Computed values

Within DFT-r2SCAN, AlCuHfO6Ti (#146) (remark: doubtful: it includes the strain energy of another functional's geometry) is found to have an energy of mixing from CuAlTi2O6 and CuAlHf2O6 in the R3 structure of 9.882 meV/atom.

Within DFT-PBEsol, a neutral F interstitial in MgZnSi2O6 (R3) (40-atom cell) is found to have a net spin moment of the cell of 1 μB and a largest spin moment on one atom of 0.493 μB.

A (11-20) film of CMgSnTe (about 8 Å thick (on the ordered crystal's own axes), with Se for the outermost Te) was studied in DFT-HSE06, where its calculated band gap equals 0.29 eV.

the (100) MgN4Sr4Zn surface (#65) (5.4 Å film) was studied in DFT-PBEsol, where its surface energy equals 0.51 J/m².

The (0001) surface of beta-Si3N4 (P63/m) (7.3 Å film) was studied in PBE+D3(BJ), where its ionization energy equals 5.98 eV.

Within DFT-PBEsol, a S_N center (next to 3 Ge) in Ge3N8Si3 (#174) (1 in 16) is found to have a lattice constant a of 7.985 Å, a lattice constant c of 3.025 Å, a mean distance from the doped site to its 3 nearest neighbours of 2.252 Å and a change in volume per atom of 5.037 %.

the (010) Au2CsRbSe2 surface (#38) (3.6 Å film) was studied in DFT-PBE, where its mean distance to the nearest neighbour equals 2.791 Å, its distance between the film's outermost nuclei equals 0.000 Å and its shortest distance between two atoms equals 2.471 Å.

P substituting for Si (next to 3 C) in Si5C4Ge (Cm) (1 in 15) was studied in PET-OMat-S (machine-learned potential), where its substitution energy equals 1.36 eV.

Within GFN1-xTB (tight binding), Sb substituting for Si (site 4 of 4) in MoSi4C5 (P3m1) (1 in 16) is found to have a density of states within about 0.4 eV of the Fermi level of 0.297 states/eV per atom.

the (001) tetragonal MoSi2 surface (15.7 Å film) was studied in DFT-PBE, where its calculated band gap equals 0.00 eV.

the (010) BiF2N2V surface (#65) (3.8 Å film) was studied in DFT-PBE, where its work function equals 5.18 eV.

Within rVV10, a sheet of SnSb2Te4 (R-3m) (1 layer) is found to have a formation energy of -0.11 eV per atom.

A Bi_Sb center in Al4As3Sb (#25) (1 in 4) was studied in DFT-r2SCAN, where its substitution energy equals 0.65 eV.

Within DFT-PBEsol, HLi4P (#88) is found to have a volume of 14.0 Å³ per atom.

CoNiSi2 (#31) was studied in DFT (LDA), where its volume equals 11.4 Å³ per atom.

Within HSE03, the (10-10) BiTe2Tl surface (#166) (7.9 Å film) (remark: doubtful: the step to a band edge, which was taken from another method's bands, may not hold here) is found to have an electron affinity of 4.35 eV.

Within HSE06@PBE, MoSe2Te2W (#156) is found to have a calculated widest gap near the Fermi level of 1.136 eV and a calculated gap between filled and empty levels of 1.136 eV.

Within DFT-PBEsol, Ga4P3Sb (#215) (remark: doubtful: it includes the strain energy of another functional's geometry) is found to have an energy of mixing from GaSb and GaP in the F-43m structure of 52.16 meV/atom.

Within optB88-vdW, N2NbTa (#25) (remark: doubtful: it includes the strain energy of another functional's geometry) is found to have a formation energy of -1.55 eV per atom.

the (11-20) MgPb3 surface (#187) (5.3 Å film) was studied in DFT-PBE, where its work function equals 3.86 eV.

the (10-10) AuZn surface (#194) (10.2 Å film) was studied in rev-vdW-DF2, where its density of states within about 0.2 eV of the Fermi level equals 0.165 states/eV per atom.

Within DFT-PBEsol, a V_B[0] center in orthorhombic BW (28-atom cell) is found to have a mean outward shift of the defect site's first shell of neighbours of -0.034 Å and a largest shift of a host atom of 0.036 Å.

Within DFT-PBEsol, Cl6Cs2Si (#225) (remark: doubtful) is found to have a hole mass (harmonic mean over directions) of 2.062 m_e.

Within PET-MAD-S 1.6 (machine-learned potential), rock-salt SnTe is found to have a shear modulus (Hill average) of 20.09 GPa, a Young's modulus (Hill average) of 51.22 GPa, an elastic constant C11 of 100.3 GPa, an elastic constant C12 of 6.71 GPa and an elastic constant C44 of 10.46 GPa. Measurements on SnTe (Fm-3m) find a shear modulus of 19.7 GPa (ultrasonic pulse echo), a Young's modulus of 51.2 GPa (ultrasonic pulse echo), a C11 of 112.5 GPa (298 K), a C12 of 2.1 GPa (cubic, 293 K) and a C44 of 11.72 GPa (298 K).